{"formula": "beta-Si3N4", "case": "vacancy–O defect pair (v_Si–O_i), q = -3, point group Cs", "xc": "r2SCAN", "remark": "the defect has a further local mode, which wasn't calculated", "d(O–N) at the defect [Å]": 1.345, "net integrated spin magnetization [Bohr magnetons]": 1}